SnCdPSb (I212121, No. 24), Fe-on-Sn substitution, 1/8 substitution
functional: hybrid DFT (HSE06)
remark: doubtful: the moment doesn't fit the electron count, so bands are partly filled on this k-mesh
calculated E_LUMO − E_HOMO: 0.000 eV
net spin magnetisation per cell: 4.25 Bohr magnetons
max. atomic spin moment ms: 3.631 Bohr magnetons

MnCrO4 (Cmcm, No. 63), Sc-on-Cr substitution, 1/6 substitution
functional: DFT (r2SCAN)
remark: not the ground state
calculated E_LUMO − E_HOMO: 0.000 eV

Ga2Te5 (I4/m, No. 87), Nb-on-Ga substitution, 25% Nb substitution
functional: DFT (r2SCAN)
calculated E_LUMO − E_HOMO: 0.090 eV

HfTe5 (Cmcm, No. 63), W-on-Hf substitution, 1/6 substitution
functional: rVV10
remark: doubtful: the moment doesn't fit the electron count, so bands are partly filled on this k-mesh
calculated E_LUMO − E_HOMO: 0.000 eV

Hg3As2Cl2 (P-1, No. 2), neutral Cl vacancy defect, 35-atom host supercell
functional: HSE06+D3(BJ)
calculated E_LUMO − E_HOMO: 0.880 eV
net spin magnetisation per cell: 1 Bohr magnetons
max. atomic spin moment ms: 0.418 Bohr magnetons

Mo2S2SeTe (R3m, No. 160), P-on-S substitution (site 2 of 2), 25% P substitution
functional: mTASK
calculated E_LUMO − E_HOMO: 0.000 eV

Zn2Cd2SeTe3 (P-4m2, No. 115), Bi-on-Te substitution (next to 4 Cd), 1/12 substitution
functional: hybrid DFT (HSE06)
calculated E_LUMO − E_HOMO: 0.000 eV
max. atomic spin moment ms: 0.308 Bohr magnetons

VMnMgP2O8F2 (P-1, No. 2), neutral F vacancy defect, 30-atom host supercell
functional: hybrid DFT (HSE06)
calculated E_LUMO − E_HOMO: 1.212 eV
net spin magnetisation per cell: 13 Bohr magnetons
max. atomic spin moment ms: 4.549 Bohr magnetons

ZrSnK2Se4 (P2/m, No. 10)
functional: DFT (LDA)
calculated E_LUMO − E_HOMO: 0.000 eV

ordered InP0.375As0.625 (P3m1, No. 156), neutral As vacancy defect (site 2 of 5), 48-atom host supercell
functional: HSE03
calculated E_LUMO − E_HOMO: 0.000 eV
max. atomic spin moment ms: 0.076 Bohr magnetons

SnInI3 (R-3, No. 148), neutral Sn vacancy defect, 30-atom host supercell
functional: hybrid DFT (HSE06)
calculated E_LUMO − E_HOMO: 1.206 eV

Ga6NPAs4 (Cm, No. 8)
functional: hybrid DFT (HSE06)
calculated E_LUMO − E_HOMO: 0.106 eV

kesterite Cu2ZnSnSe4 (I-4), Lu substituting for Sn, 1 in 4
functional: hybrid DFT (HSE06)
calculated E_LUMO − E_HOMO: 0.000 eV

Pb2MgSSe2 (Imm2, No. 44), In-on-Pb substitution (site 2 of 2), 25% In substitution
functional: optPBE-vdW
calculated E_LUMO − E_HOMO: 0.000 eV

ordered Ga0.75Al0.25Se (P3m1, No. 156), Bi-on-Se substitution (site 5 of 8), 1/24 substitution
functional: rVV10
calculated E_LUMO − E_HOMO: 0.000 eV

RuCs4O4 (I4/m, No. 87), N-on-O substitution, 1/16 substitution
functional: DFT-PBEsol
remark: not the ground state
calculated E_LUMO − E_HOMO: 0.325 eV

Ga7InP2As6 (Cmm2, No. 35), neutral As vacancy defect (site 2 of 3), 32-atom host supercell
functional: DFT (r2SCAN)
calculated E_LUMO − E_HOMO: 0.000 eV

Al3Ga4P7 (I-4m2, No. 119), Si-on-P substitution (site 3 of 4), 14.3% Si substitution
functional: hybrid DFT (HSE06)
calculated E_LUMO − E_HOMO: 0.000 eV

ZnSrC2N4 (P21/m, No. 11), neutral Sr vacancy defect, 32-atom host supercell
functional: DFT (LDA)
calculated E_LUMO − E_HOMO: 0.000 eV

Bi2Te2S (P-1, No. 2), Sn-on-Bi substitution (3-fold site), 1/12 substitution
functional: DFT-PBEsol
calculated E_LUMO − E_HOMO: 0.000 eV

VMgO3 (Cmcm, No. 63)
functional: GW (G0W0 from r²SCAN)
calculated E_LUMO − E_HOMO: 3.710 eV

Hg2CdS2Se (Cmc21, No. 36), P-on-S substitution, 1/12 substitution
functional: r²SCAN-L
calculated E_LUMO − E_HOMO: 0.000 eV

spinel Ni2GeO4, Cl-on-O substitution, 1/32 substitution
functional: DFT-PBEsol
calculated E_LUMO − E_HOMO: 0.000 eV

Zn3Cd4MgO8 (P3m1, No. 156), neutral Cd interstitial, 48-atom host supercell
functional: BEEF-vdW
calculated E_LUMO − E_HOMO: 0.000 eV